reaction Ni(tmeda)Cl2(g) + 2 Al(C2H5)3(g) → Ni(s) + 2 Al(C2H5)2Cl(g) + tmeda(g) + C2H4(g) + C2H6(g), tmeda: tetramethylethylenediamine by RPBE//rev-vdW-DF2 (remark: this method missed its lab check, putting depositions too far uphill) => free energy change of the reaction at 200 °C, 1 bar of each gas -3.67 eV, free energy change of the reaction at 300 °C, 1 bar of each gas -3.97 eV, free energy change of the reaction at 400 °C, 1 bar of each gas -4.27 eV